First-principles data

| formula | symmetry | case | functional | remark | net magnetic moment μ [μ_B/atom] |
|---|---|---|---|---|---|
| Cs4 O4 Ru1 | I4/m | (0 0 1)-oriented surface, 5.9-Å-thick slab | r2SCAN+D3(BJ)-ATM | not the ground state | 0.22 |